Calculated properties

1. polar orthorhombic (Pca21) HfO2 with Lu on 6.25% of the cation sites and compensating vacancies on 1.56% of the O sites, (111) film at -2% biaxial strain, one quasi-random Hf30Lu2O63 cell, uniform polarization reversal with oxygen crossing the cation planes, through Pbcm: HSE06 on r²SCAN+rVV10 geometries (remark: not checked against measurements) ferroelectric switching energy barrier 176.3 meV per formula unit
2. unsupported 5-cation-layer slab model of the (111) surface of cubic fluorite CeO2 (Fm-3m), 5 HF(ads) per side per cell, cell area 51 Å²: r²SCAN+rVV10 (remark: not checked against measurements) mean cation Bader charge QB in cation layer 1 from the surface, averaged over the upper and lower faces 2.45 e, mean cation Bader charge QB in cation layer 2 from the surface, averaged over the upper and lower faces 2.39 e, mean cation Bader charge QB in cation layer 3 from the surface, averaged over the upper and lower faces 2.39 e
3. wurtzite AlN with Mg on 16.7% of the cation sites and Ti on 16.7% of the cation sites, (0001) film at +1% biaxial strain, one quasi-random Al32Mg8Ti8N48 cell, uniform polarization reversal through the layered hexagonal structure: r²SCAN+rVV10 anion switching displacement relative to the cations (mean) 1.079 angstrom, anion effective charge Z_eff averaged over its displacement -3.05 e
4. BAs (F-43m), In on B's site at the B core of the 30° Shockley partial, Burgers vector 1/6⟨112⟩, line along ⟨110⟩, glide plane (111), core structure: glide set, with its core atoms paired along the line, one defect per 13.5 Å of line: HSE06 on r²SCAN geometries (remark: the same calculation in r2SCAN missed its lab check in Si) defect–dislocation binding energy for q = 0, positive for attraction 1.14 eV